monoclinic MnBaS3 (space group C2/c) was studied in r²SCAN, where its largest spin moment within a sphere equals 2.91 μB and its best other order less best altermagnet equals -7.9 meV per magnetic atom. monoclinic ReNaCl6 (space group C2/m) was studied in r2SCAN+rVV10 shifted to the HSE06 gap, where its computed onset above band gap equals 0.01 eV, its onset of direct absorption at 10 per μm equals 1.10 eV, its direct absorption at 589 nm equals 1.8 per μm and its efficiency of an ideal solar cell 0.5 μm thick by direct absorption equals 25.6 %.